DFT results

PBEsol predicts that a neutral boron interstitial defect in CN4Zr5 [Immm] (30 atoms/cell) has a density of electronic states g(E) within roughly 0.4 eV on either side of the Fermi level of 0.292 states/eV per atom.
r²SCAN gives a copper atom occupying a platinum lattice site in Mg2PtSn [P4/mmm] (1/8 substitution) a density of electronic states g(E) within roughly 0.4 eV on either side of the Fermi level of 0.325 states/eV per atom.
HISS predicts that AsCdPSi [I212121] has a theoretical band-gap energy of 2.12 eV.
r²SCAN gives CdGeSe4Tl2 [I-42m] a theoretical largest energy gap near the Fermi level of 1.045 eV and a theoretical ε(lowest unoccupied) − ε(highest occupied) of 1.045 eV. Experimentally, it has a band gap of 1.71 eV (tetragonal).
r²SCAN gives a tantalum atom occupying a scandium lattice site in Ga2IrSc [P21/m] (1/8 substitution) a lattice parameter a of 4.208 Å, a cell parameter along the c axis of 5.267 Å, an average distance from the dopant site to its 13 nearest neighbors of 3.008 Å and a relative change in volume per atom of -1.095 %.
r²SCAN predicts that a cadmium atom occupying an aluminum lattice site in AlPt3 [Pm-3m] (1/8 substitution) has a lattice parameter a of 3.904 Å, an average distance from the dopant site to its 12 nearest neighbors of 2.818 Å and a relative change in volume per atom of 1.163 %.
PBEsol predicts that a lanthanum atom occupying an yttrium lattice site (next to 6 Se) in ordered YSe0.75S0.25 [Pm-3m] (1/16 substitution) has a ΔE_sub of -0.11 eV.
HSE06 predicts that a selenium atom occupying a sulfur lattice site (next to 3 Cd and 3 Pb) in CdPb2S3 [P-3m1] (1/27 substitution) (remark: doubtful: it includes the strain energy of another functional's geometry) has a ΔE_sub of -0.05 eV.
SG4 predicts that a cadmium atom occupying a zinc lattice site in Cu9GeZn2 [P4/mmm] (1/8 substitution) has a density of electronic states g(E) within roughly 0.4 eV on either side of the Fermi level of 0.293 states/eV per atom.
PBEsol predicts that a neutral vacant aluminum site (site 3 of 4) in Al8CaMg3 [P3m1] (36-atom supercell, referenced to the pure elements) has a formation energy E_f of 0.82 eV.
mBEEF gives the (100) surface plane of Sc3SeSi [P21/m] (14.9 Å thick) (remark: doubtful: it includes the strain energy of another functional's geometry) a surface energy per unit area of 0.77 J m-2.
SG4 gives the (110) surface of Nb5Cu [P4/mmm] (9.3 Å film) (remark: doubtful: it includes the strain energy of another functional's geometry) a surface energy per unit area of 2.43 J m-2.
r²SCAN gives a neutral H interstitial in Sn3GeSi10 [Cm] (42-atom cell) a density of electronic states g(E) within roughly 0.4 eV on either side of the Fermi level of 0.073 states/eV per atom.
r²SCAN gives the (11-20) surface of BaSrPdGa [R3m] (4.4 Å film) an electron work function of 2.62 eV.
r²SCAN gives C substituting for N (site 2 of 4) in Hf5Zr2N7 [I4/mmm] (14.3% C) a density of electronic states g(E) within roughly 0.4 eV on either side of the Fermi level of 0.275 states/eV per atom.
r²SCAN gives a sulfur atom occupying a tellurium lattice site (site 3 of 8) in ordered Mg0.125Cd0.875Te [Cm] (1/24 substitution) a ΔE_sub of -0.30 eV.
PBEsol gives the (11-20) surface plane of CoLaO6Po [P312] (10.4 Å thick) a max. atomic spin moment ms of 1.174 μ_B.
PET-OMat-S (machine-learned potential) gives InMgPt [F-43m] a longitudinal wave velocity of the polycrystalline aggregate of 3.468 km s⁻¹, a shear sound speed (polycrystalline) of 1.393 km s⁻¹ and a Debye temperature from elastic wave velocities of 168.4 K.
r²SCAN predicts that Ga2In9Mg [P4/mmm] (remark: doubtful: the k-mesh, or the interpolation on it, may be too coarse) has a lattice parameter a of 4.511 Å and a cell parameter along the c axis of 14.29 Å.
r²SCAN predicts that Ni substituting for Cu (8-fold site) in Ag5Cu4 [I4/mmm] (12.5% Ni) has a density of electronic states g(E) within roughly 0.4 eV on either side of the Fermi level of 0.323 states/eV per atom.
r²SCAN gives the (110) surface plane of In3Ir [Pnma] (13.9 Å thick) a surface energy per unit area of 0.88 J m-2.
r²SCAN+D4 gives a neutral Hg-on-S antisite in HgAl2S4 [I-4] (35-atom cell) a total spin moment ms of the cell of 2 μ_B and a max. atomic spin moment ms of 0.189 μ_B.
PBEsol+SOC predicts that a (001) film of TaNb2 (about 10 Å thick) has a theoretical band-gap energy of 0.00 eV.
PBEsol gives an arsenic atom occupying a nitrogen lattice site (site 2 of 2) in AgAuC4N4 [P2/c] (1/16 substitution) a ΔE_sub of 2.27 eV.
MACE-MPA-0 (machine-learned potential) predicts that the (100) surface plane of InPt2Sr2 [C2/c] (14.9 Å thick) has a surface energy per unit area of 0.67 J m-2.
PBEsol+DMFT predicts that CrN5Ti2Zr2 [I4/mmm] has a largest local d moment surviving at long times in the paramagnet of 2.961 μ_B and a largest instantaneous d-shell moment m_inst of 3.235 μ_B.
PBEsol predicts that Bi3CuLa5 [P63/mcm] has a lattice parameter a of 9.693 Å and a cell parameter along the c axis of 6.621 Å.
r²SCAN gives CoRhZr2 [Cmcm] a calculated density of 8.319 g cm⁻³, an average nearest-neighbor distance ⟨dNN⟩ of 2.706 Å, a lattice parameter a of 3.306 Å, a cell parameter along the b axis of 19.48 Å, a cell parameter along the c axis of 4.269 Å and an average distance from Rh to its 11 nearest neighbors of 2.892 Å.
HSE06 predicts that the neutral yttrium self-interstitial in AlS3Y4 [Cmmm] (32 atoms/cell) has a density of electronic states g(E) within roughly 0.4 eV on either side of the Fermi level of 0.336 states/eV per atom.
r²SCAN predicts that Ca6Li2N3NaTe3 [C2/m] has an average volume per atom of 20.9 Å3/atom.
HSE06 predicts that an erbium atom occupying an yttrium lattice site in F7SnY [P21] (1/4 substitution) (remark: doubtful) has a theoretical largest energy gap near the Fermi level of 7.270 eV.
r²SCAN gives a neutral phosphorus-on-gallium antisite defect (site 5 of 6) in AlAsGa6P6 [R3m] (42-atom supercell, referenced to the pure elements) a formation energy E_f of 3.21 eV.